Computed values

We ran r2SCAN+rVV10 on ScBr3 in R-3 (at 600 K) and found that its median mean free path of heat carriers is 7.1 nm, its median group velocity of heat-carrying phonons is 1.6 km s⁻¹ and its thermal-conductivity-weighted median phonon lifetime is 4.1 ps.
We ran r²SCAN on KNpN2 in C2/m (600 K) and found that its cutoff frequency for 50% of the phonon heat transport in 100 nm grains is 86 1/cm and its cutoff frequency for 90% of the phonon heat transport in 100 nm grains is 332 1/cm.
When RhSn2 in Cmce (300 K) is calculated with r²SCAN (remark: metallic, and in good metals electrons carry most of the heat; the lattice part leaves out scattering by electrons, so may be too high), the phonon thermal conductivity along the a axis is 3.4 W/mK, the κ_lat (b axis) is 4.0 W/mK and the LTC along the c-axis is 4.0 W/mK.
When InSbSe in Cm (600 K) is calculated with r2SCAN+rVV10, the lattice contribution to the thermal conductivity is 1.4 W/mK, the lattice thermal conductivity κ_pure of isotopically pure material is 1.4 W/mK, the lattice thermal conductivity at a grain size of 100 nm is 1.0 W/mK, the phonon thermal diffusivity Dph is 1.2 mm²/s, the isochoric volumetric heat capacity is 1.22 MJ/(m³ K) and the specific-heat-weighted anharmonic phonon linewidth in percent of frequency is 2.5.
When SnS in Cmcm is calculated with HSE06 with spin–orbit coupling, the 900 K intrinsic carrier concentration is 4e+16 cm^-3.
When MnGa2S4 in P-42m is calculated with r²SCAN, the constant-volume specific heat (Cv, 298 K) is 0.483 kJ/(kg K).
We ran HSE06 with spin–orbit coupling on Cd3Te2S in P3m1 and found that its a-axis electrical conductivity per relaxation time σ/τ of the undoped material at 600 K is 0.0033 ×10¹⁸ per Ω m s, its a-axis electrical conductivity per relaxation time σ/τ of the undoped material at 900 K is 0.054 ×10¹⁸ per Ω m s, its intrinsic c-axis conductivity normalised by the relaxation time τ at 600 K is 0.0023 ×10¹⁸ per Ω m s and its intrinsic c-axis conductivity normalised by the relaxation time τ at 900 K is 0.040 ×10¹⁸ per Ω m s.
When Cu7Al in Fm-3m is calculated with r²SCAN, the unscreened plasma frequency is 7.9 eV, the root-mean-square Fermi velocity is 1.01 ×10⁶ m/s, the sum of the spin-up and spin-down DOS at the Fermi energy is 0.27 per eV per atom, the λ is 0.18, the transport electron-phonon coupling constant is 0.20 and the phonon energy at 50% of the integrated transport EPC strength λtr is 18 meV.